Computed values

| compound | case | method | remark | ²⁷Al isotropic hyperfine coupling constant [MHz] | ²⁷Al anisotropic hyperfine constant b (A∥ = a + 2b) [MHz] |
|---|---|---|---|---|---|
| 2H-aluminium nitride | (Si_{Al} + O_{N}) complex, charge +1, spin 1/2, about Cs symmetry, nucleus: Al with 4 N at 1.87 to 1.92 Å, 3.02 Å from the atom with the most spin, mean of 2 alike | DD-PBE0 on HSE06 geometries | this charge is never the stable one; the isotropic part lacks core polarization | 30.5 | 1.76 |